DFT results

Task: estimate the detailed balance with unit sticking on optB88-vdW//rev-vdW-DF2 result for the Zn(C₂H₅)(hfac) species adsorbed on a (111)-oriented rhodium surface (hfac: hexafluoroacetylacetonate) (remark: the same calculation in rev-vdW-DF2 missed its lab check on binding energies).
Answer: log10 of the rate constant for desorption in s⁻¹ at 200 °C -8.7, log10 of the rate constant for desorption in s⁻¹ at 300 °C -3.7 and log10 of the rate constant for desorption in s⁻¹ at 400 °C -0.3

Task: estimate the detailed balance with unit sticking on rev-vdW-DF2 result for Si-terminated hexagonal MoSi₂(101̄1) with adsorbed MoI₄ (remark: this method missed its lab check on binding energies; the surface itself rearranges).
Answer: log10 of the rate constant for desorption in s⁻¹ at 200 °C -19.0, log10 of the rate constant for desorption in s⁻¹ at 300 °C -12.4 and log10 of the rate constant for desorption in s⁻¹ at 400 °C -7.8

Q: What does detailed balance with unit sticking on r2SCAN+rVV10//rev-vdW-DF2 give for AlH2(CH3) adsorbed on Al-terminated RuAl(100) (remark: the same calculation in rev-vdW-DF2 missed its lab check on binding energies)?
A: The log10 of the rate constant for desorption in s⁻¹ at 200 °C is -9.6, the log10 of the rate constant for desorption in s⁻¹ at 300 °C is -4.8 and the log10 of the rate constant for desorption in s⁻¹ at 400 °C is -1.5.

Q: What does detailed balance with unit sticking on optB88-vdW//rev-vdW-DF2 give for cyclo[C(CH₂)CHCHCHCH] adsorbate on the Ni-terminated δ-Ni₂Si(100) facet (axes b < a < c) (remark: the same calculation in rev-vdW-DF2 missed its lab check on binding energies)?
A: The log10 of the rate constant for desorption in s⁻¹ at 200 °C is -9.1, the log10 of the rate constant for desorption in s⁻¹ at 300 °C is -4.4 and the log10 of the rate constant for desorption in s⁻¹ at 400 °C is -1.1.

Task: estimate the detailed balance with unit sticking on optB88-vdW//rev-vdW-DF2 result for Mo(110) with adsorbed AlHCl₂ (remark: the same calculation in rev-vdW-DF2 missed its lab check on binding energies; some starts fell apart, so it may be short-lived).
Answer: log10 of the rate constant for desorption in s⁻¹ at 200 °C -9.7, log10 of the rate constant for desorption in s⁻¹ at 300 °C -5.1 and log10 of the rate constant for desorption in s⁻¹ at 400 °C -2.0

Task: estimate the detailed balance with unit sticking on RPBE//rev-vdW-DF2 result for Cl(ads) on Al-terminated gamma-TiAl(110) (remark: the same calculation in rev-vdW-DF2 missed its lab check on binding energies).
Answer: log10 of the rate constant for desorption in s⁻¹ at 200 °C -20.0, log10 of the rate constant for desorption in s⁻¹ at 300 °C -14.1 and log10 of the rate constant for desorption in s⁻¹ at 400 °C -10.0

Task: estimate the detailed balance with unit sticking on rev-vdW-DF2 result for cyclo[CH2CH2CH2CH2CH2CH2] adsorbed on Si-terminated tetragonal WSi2(112) (remark: this method missed its lab check on binding energies).
Answer: log10 of the rate constant for desorption in s⁻¹ at 200 °C 10.9, log10 of the rate constant for desorption in s⁻¹ at 300 °C 11.6 and log10 of the rate constant for desorption in s⁻¹ at 400 °C 12.0

Task: estimate the detailed balance with unit sticking on rev-vdW-DF2 result for Al/Ir-terminated IrAl(110) with adsorbed Al(CH₂CHCH₂)(C₂H₅)₂ (remark: this method missed its lab check on binding energies).
Answer: log10 of the rate constant for desorption in s⁻¹ at 200 °C -10.3, log10 of the rate constant for desorption in s⁻¹ at 300 °C -5.0 and log10 of the rate constant for desorption in s⁻¹ at 400 °C -1.2

Task: estimate the detailed balance with unit sticking on optB88-vdW//rev-vdW-DF2 result for C2H2 adsorbed on W(110) (remark: the same calculation in rev-vdW-DF2 missed its lab check on binding energies).
Answer: log10 of the rate constant for desorption in s⁻¹ at 200 °C -28.4, log10 of the rate constant for desorption in s⁻¹ at 300 °C -20.5 and log10 of the rate constant for desorption in s⁻¹ at 400 °C -14.9

Task: estimate the detailed balance with unit sticking on RPBE//rev-vdW-DF2 result for CH2CCHCCH adsorbed on Al-terminated θ-CuAl2(001) (remark: the same calculation in rev-vdW-DF2 missed its lab check on binding energies).
Answer: log10 of the rate constant for desorption in s⁻¹ at 200 °C -5.2, log10 of the rate constant for desorption in s⁻¹ at 300 °C -0.8 and log10 of the rate constant for desorption in s⁻¹ at 400 °C 2.3

Q: What does detailed balance with unit sticking on rev-vdW-DF2 give for Ru(101̄1) with adsorbed CH₃CHNCH₃ (remark: this method missed its lab check on binding energies)?
A: The log10 of the rate constant for desorption in s⁻¹ at 200 °C is -5.7, the log10 of the rate constant for desorption in s⁻¹ at 300 °C is -1.5 and the log10 of the rate constant for desorption in s⁻¹ at 400 °C is 1.5.

Task: estimate the detailed balance with unit sticking on optB88-vdW//rev-vdW-DF2 result for C2H6 adsorbed on Al/Ni-terminated NiAl(110) (remark: the same calculation in rev-vdW-DF2 missed its lab check on binding energies).
Answer: log10 of the rate constant for desorption in s⁻¹ at 200 °C 11.5, log10 of the rate constant for desorption in s⁻¹ at 300 °C 11.8 and log10 of the rate constant for desorption in s⁻¹ at 400 °C 12.0